First-principles data

Formula, Space group, System, Functional, Remark, Result, experimental value
PbO (lead(II) oxide), P2_12_12_1, -, LDA, doubtful: it includes the strain energy of another functional's geometry, ΔEf -1.29 eV per atom, PbO (P4/nmm): formation enthalpy -219.2 kJ/mol (red form)
Y2Sc5AlN8, C2/m, "C substituting for N (next to 4 Sc and 2 Y), 1 in 16", HSE06, -, calculated largest gap near EF 0.837 eV; calculated HOMO-LUMO energy gap ΔEHL 0.837 eV; total spin magnetic moment of the cell 1 Bohr magnetons; maximum local spin moment 0.345 Bohr magnetons, -
SrPbZr2Se6, Pmn21, -, sX-LDA, -, calculated E_gap 0.87 eV, -
Mo3S5Te, Cm, "sheet, 2 layers", MACE-MPA-0+D3(BJ) (machine-learned potential), -, energy of cleavage 0.51 J/m², -
CaCu2O4, Pmna, "phosphorus on the oxygen site (site 1 of 2), 1 in 16", TASK, -, total spin magnetic moment of the cell 1 Bohr magnetons; maximum local spin moment 0.507 Bohr magnetons, -
TaTi3Si4, Cmc2_1, -, PBEsol, -, volume 14.6 Å³/atom, -
Sr3Mn2O7, I4/mmm, "neutral strontium vacancy defect (12-fold site), 48-atom cell", r²SCAN+rVV10, not the ground state, calculated HOMO-LUMO energy gap ΔEHL 0.000 eV, -
Fe2NiB2, P4/mbm, "platinum on the nickel site, 1 in 8", HSE12s, -, "near-Fermi-level density of states (DOS, window half-width ≈ 0.4 eV) 0.218 states/eV per atom; spin polarisation in the vicinity of the Fermi level -44.41 %; total spin magnetic moment of the cell 47.47 Bohr magnetons; maximum local spin moment 3.044 Bohr magnetons", -
Ga2Al3PAs4(100) surface, Imm2, 8.0 Å film, r2SCAN, -, ionization potential (IP) 5.52 eV, -
Sb2STe2, -, "neutral sulfur vacancy defect (6-fold site) in a sheet, 40-atom cell", rSCAN, "doubtful: the cells may differ in a second way, such as a distortion that only some of them made, so their differences needn't come from the stated change", ionization potential (IP) 5.51 eV, -
PtAu7, Fm-3m, "neutral Pt vacancy, 32-atom cell, Au-rich", GAM, doubtful: it includes the strain energy of another functional's geometry, E_form 1.00 eV, -
Hf5Pt3, I4/mcm, -, PBEsol, -, "near-Fermi-level density of states (DOS, window half-width ≈ 0.4 eV) 1.056 states/eV per atom", -
La2ZnO2, I4/mmm, -, r²SCAN+D3(BJ)-ATM, -, "near-Fermi-level density of states (DOS, window half-width ≈ 0.4 eV) 0.499 states/eV per atom", -
Cu2MoWO7, P-1, -, r2SCAN, -, CBM effective mass 3.31 m₀, -
MnAu5In, P4/mmm, -, PBEsol+DMFT, -, largest screened d-shell local moment in the paramagnetic phase 3.920 Bohr magnetons; largest equal-time local magnetic moment of any d shell 3.990 Bohr magnetons, -
Ag3PSe4, I-42m, -, PET-OMAD-S (machine-learned potential), -, ΔEf -0.06 eV per atom, -